| Formula | Method | Remark | Schottky barrier Φ_n [eV] | Schottky barrier Φ_p [eV] |
|---|---|---|---|---|
| Pnma PtSi(100) on Fd-3m ZnRh2O4(111) | r2SCAN+rVV10 with HSE06 band edges | this method failed a lab check: a barrier's change between two metals on one substrate | 1.12 | 1.81 |
| TaB2(10-12) on CuPN2(101) | r2SCAN+rVV10 with HSE06 band edges | this method failed a lab check: a barrier's change between two metals on one substrate | 1.91 | 1.38 |
| Hf2Si(101) on AlSb(110) | r2SCAN+rVV10 with HSE06 band edges | this method failed a lab check: a barrier's change between two metals on one substrate | 0.884 | 0.671 |
| P6/mmm YSi2(10-10) on I4/mmm Ba2SnO4(001) | r2SCAN+rVV10 with HSE06 band edges | this method failed a lab check: a barrier's change between two metals on one substrate | 0.331 | 4.09 |
| CuAl(11-2) on tetragonal HfO2(100) | r2SCAN+rVV10 with HSE06 band edges | this method failed a lab check: a barrier's change between two metals on one substrate | 1.74 | 4.57 |
| Fm-3m Au(110) on Pbcn Rh2S3(100), fit 2 | r2SCAN+rVV10 with HSE06 band edges | this method failed a lab check: a barrier's change between two metals on one substrate | 0.526 | 0.618 |
| TiAl3(101) on Ca2SnO4(010) | r2SCAN+rVV10 with HSE06 band edges | this method failed a lab check: a barrier's change between two metals on one substrate | 0.404 | 4.07 |
| R-3m Ti5Al2C3(0001) on F-43m CdTe(110) | r2SCAN+rVV10 with HSE06 band edges | this method failed a lab check: a barrier's change between two metals on one substrate | -0.0934 | 1.38 |
| P6/mmm ScB2(0001) on Pa-3 SrN2O6(111) | r2SCAN+rVV10 with HSE06 band edges | this method failed a lab check: a barrier's change between two metals on one substrate | 1.29 | 4.49 |
| MoSi2(001) on Cu2CdSiSe4(010) | r2SCAN+rVV10 with HSE06 band edges | this method failed a lab check: a barrier's change between two metals on one substrate | 0.339 | 1.23 |
| 1L phosphorene on a PtTe2 electrode | r2SCAN+rVV10 with HSE06 band edges | this method failed a lab check: a barrier's change between two contacts, against spectra | 0.533 | 0.985 |
| In(101) on ScAlO3(110) | r2SCAN+rVV10 with HSE06 band edges | this method failed a lab check: a barrier's change between two metals on one substrate | 2.49 | 4.05 |